DFT results

Crystal	System	Method	Remark	Result
Mo monomer on Al(111) with a quarter of the first-layer atoms replaced by Pb	-	r²SCAN+rVV10	not checked against measurements; the adatom is metastable, as it's lower once it enters or rearranges the surface; functionals disagree on its spin; the added element's arrangement is assumed	lowest hopping diffusion barrier 0.841 eV
the gas-phase ligand exchange CoCp2 + Al(CH3)3 → Co(CH3)Cp + Al(CH3)2Cp	-	PBE0-D3(BJ)//ωB97X-D3(BJ)	not checked against measurements	enthalpy change of the reaction at 298 K 91.5 kJ/mol
HCOOH* → HCOO* + H* on acac-precovered Ru(10-15) (1.8 acac/nm²)	1.69 nm² cell, acac: acetylacetonate	harmonic transition-state theory on rev-vdW-DF2	this method missed its lab check on clean surfaces' barriers; the barrier may be far too high, as the path may not begin at the reactant's lowest pose; any barrier to entering the layer is left out	decadic logarithm of the reactive sticking coefficient at 300 °C in the absence of blocking by the layer 0.0
SiO₂(101) (α-cristobalite, 4.9 single silanols/nm²)	band of the antisymmetric C-H stretch of CH3 bonded to Si (6 modes per cell) at the reacting site before the step O-SiMe3* + SiCl4 → O-SiCl3* + SiMe3Cl (earlier: SiMe3(NMe2) binds at O-H and loses NMe2 as HNMe2), cell covering 1.6 square nanometres	rev-vdW-DF2	not checked against measurements	integrated IR absorption intensity per cell, polarised along the surface normal 14 km/mol